Computed values

Within B3PW91, tetragonal AlMg2CuS4 in I-4 is found to have a theoretical band-gap energy of 3.79 eV.

tetragonal ZnCdMg2O4 in I-42m was studied in AM05, where its theoretical band-gap energy equals 1.46 eV.

Within r²SCAN0, tetragonal GeSiC2 in P-4m2 (at 5 GPa) is found to have a theoretical band-gap energy of 3.24 eV.

half-Heusler IrHfAs in F-43m was studied in BEEF-vdW, where its theoretical band-gap energy equals 0.00 eV.